DFT results

Q: What does optB88-vdW//rev-vdW-DF2 give for the reaction Hhfac* → hfac* + H* on Ru(0001) (Hhfac: hexafluoroacetylacetone (enol), hfac: hexafluoroacetylacetonate) (remark: not checked against measurements)?
A: The ΔE of reaction with adsorbates at infinite separation is -0.43 eV.

Task: estimate the GGA-PBEsol result for the band of the O-H stretch of weakly hydrogen-bonded OH bonded to Si (one mode per cell) at the reacting site after the step O-H* + SiHCl3 → O-SiHCl2* + HCl on amorphous SiO2 with 4.1 OH per nm² (1.5 nm² cell) (remark: one small patch, and a learned potential made the glass; the product may have lower forms).
Answer: average bond length for the stretching mode 0.983 Å

Task: estimate the r²SCAN result for an O atom (bonded to 1 In, 1 Ga and 2 Zn; to 1 In, 2 Ga and 1 Zn without the defect; 2.18 Å from the defect) at an O vacancy holding one H (charge +1; as H on metal; the missing O was bonded to 1 In, 1 Ga and 2 Zn; nearest metals Ga at 1.9 Å, Zn at 2.3 Å, Zn at 2.4 Å, In at 2.5 Å and Zn at 3.2 Å) in glassy InGaZnO4 (remark: not checked against measurements; a learned potential made the glass; without the cell's charged background, about 0.2 eV higher per unit of positive charge; with the core hole its sign may differ).
Answer: O 1s XPS binding energy shift (initial-state approximation) referenced to the mean of all O sites in the defect-free film 0.17 eV and initial-state ΔBE(O 1s) vs. the same atom without the defect 0.42 eV

Q: What does LDA + Landauer transport give for substitutional Mn on Al sites at the Σ3 (112)[1-10] STGB in CsCl-structured NiAl (1.24 at/nm² of solute) (remark: the same calculation in r2SCAN missed its lab check on pure metals' clean boundaries; what a magnetic solute adds depends strongly on the functional; may not be converged)?
A: The spin-up resistance-area product is 0.632 fΩ m² and the AR_↓ is 0.797 fΩ m².